Calculations on FrK2F3 (P-3m1) (-1.2% uniaxial strain parallel to [0001]) with PET-MAD-S 1.6 (machine-learned potential) yield a lowest optical phonon at the zone centre (negative if imaginary) of 46.18 cm⁻¹. Calculations on As2CuO4 (P4/ncc) with SevenNet-0 (machine-learned potential) (remark: not the ground state) yield a lowest optical phonon at the zone centre (negative if imaginary) of -58.53 cm⁻¹. Calculations on NiSiS3 (C2/m) with r2SCAN+rVV10 yield a lowest optical phonon at the zone centre (negative if imaginary) of 53.30 cm⁻¹. With PBEsol, we obtain for CaP2O6 (C2/m) a lowest optical phonon at the zone centre (negative if imaginary) of -434.2 cm⁻¹, a mean electronic relative permittivity of 2.796 and a long-wavelength refractive index (mean over directions) of 1.672. Experimentally, CaP2O6 (tetragonal) has a refractive index of 1.588. Calculations on Ag2GeO3 (Cc) with PBEsol yield a lowest optical phonon at the zone centre (negative if imaginary) of 26.70 cm⁻¹. Calculations on ScNb2Mn3 (P4/mmm) with r2SCAN yield a lowest optical phonon at the zone centre (negative if imaginary) of 76.04 cm⁻¹. With r2SCAN+D3(BJ), we obtain for Sr2CdH6 (Fm-3m) a lowest optical phonon at the zone centre (negative if imaginary) of -268.8 cm⁻¹, a mean electronic relative permittivity of 5.103, a long-wavelength refractive index (mean over directions) of 2.259 and a birefringence (extraordinary less ordinary index) of 0.000. Calculations on CaPbScIn (F-43m) with SOGGA yield a lowest optical phonon at the zone centre (negative if imaginary) of 98.95 cm⁻¹. Calculations on Na2HfWO6 (R-3) with r2SCAN (remark: doubtful: two programs disagree under PBEsol) yield a lowest optical phonon at the zone centre (negative if imaginary) of -31.09 cm⁻¹. Calculations on Sc3Ga4Si2 (P-62m) with PET-MAD-S 1.6 (machine-learned potential) yield a lowest optical phonon at the zone centre (negative if imaginary) of 84.26 cm⁻¹. With BEEF-vdW, we obtain for MgHfPd2 (Fm-3m) a lowest optical phonon at the zone centre (negative if imaginary) of 101.4 cm⁻¹. With PBEsol, we obtain for Sc3GaN (Pm-3m) a lowest optical phonon at the zone centre (negative if imaginary) of 149.9 cm⁻¹, an electron-phonon coupling constant λ of 0.176 and an electrons' mean free path at 300 K of 10.03 nm. With PET-MAD-S 1.6 (machine-learned potential), we obtain for CaScZn4 (Pmmm) (ε_biax = -1% in the (001) plane) a lowest optical phonon at the zone centre (negative if imaginary) of 91.55 cm⁻¹. With PBEsol, we obtain for ordered Cd0.5Hg0.5Se (Cm) (ε_biax = -1.5% in the (001) plane) a lowest optical phonon at the zone centre (negative if imaginary) of 19.87 cm⁻¹. With PBEsol, we obtain for MgCd2Hg2Te5 (R3m) (ε_biax = -1% in the (0001) plane) a lowest optical phonon at the zone centre (negative if imaginary) of 16.30 cm⁻¹. With r2SCAN, we obtain for AlBN2 (R3m) a lowest optical phonon at the zone centre (negative if imaginary) of 317.3 cm⁻¹, a mean lattice thermal conductivity at 300 K of 23.35 W/(m K), a lattice thermal conductivity across the c axis at 300 K of 17.75 W/(m K) and a mean lattice thermal conductivity at 300 K with a single isotope of each element of 23.58 W/(m K). Calculations on K2AgI2Br (Immm) (on the lattice of K2NaI2Br) with r2SCAN yield a lowest optical phonon at the zone centre (negative if imaginary) of -54.89 cm⁻¹, a mean electronic relative permittivity of 3.232 and a long-wavelength refractive index (mean over directions) of 1.798. With r2SCAN+rVV10, we obtain for Zr2HfS2Se4 (P3m1) (fixed Zr2PtS2Se4 cell) a lowest optical phonon at the zone centre (negative if imaginary) of 27.13 cm⁻¹. With PBEsol, we obtain for LaYPt2B2N2 (P4mm) a lowest optical phonon at the zone centre (negative if imaginary) of 51.92 cm⁻¹, a resistivity from phonons at 300 K (in the basal plane) of 33.09 μΩ cm, a resistivity from phonons at 300 K (along c) of 24.68 μΩ cm, an electron-phonon coupling constant λ of 0.674 and an electrons' mean free path at 300 K of 5.377 nm. Calculations on Ta2W2Cu (I4/mmm) with HSE06 yield a lowest optical phonon at the zone centre (negative if imaginary) of 100.5 cm⁻¹. With r2SCAN, we obtain for SrPb5Te6 (C2/m) a lowest optical phonon at the zone centre (negative if imaginary) of 25.60 cm⁻¹, a mean electronic relative permittivity of 16.58 and a long-wavelength refractive index (mean over directions) of 4.072. With LDA+U, we obtain for VO2 (Fm-3m) (fixed CrO2 cell) a lowest optical phonon at the zone centre (negative if imaginary) of 205.4 cm⁻¹. With r2SCAN, we obtain for Lu2Ti2O7 (C2/m) (+3% uniaxial strain along [001], other dimensions held) a lowest optical phonon at the zone centre (negative if imaginary) of 100.9 cm⁻¹. With PBEsol, we obtain for BaPdInAl (R3m) a lowest optical phonon at the zone centre (negative if imaginary) of 69.64 cm⁻¹, a resistivity from phonons at 300 K (in the basal plane) of 40.78 μΩ cm, a resistivity from phonons at 300 K (along c) of 145.9 μΩ cm, an electron-phonon coupling constant λ of 0.892 and an electrons' mean free path at 300 K of 3.501 nm.